Within G0W0@ωB97X-D3(BJ)//ωB97X-D3(BJ), gaseous GeH3Cl (name: chlorogermane) (remark: not checked against measurements) is found to have a BE of occupied level 5 (levels counted from the highest, degeneracies grouped) of 24.9 eV.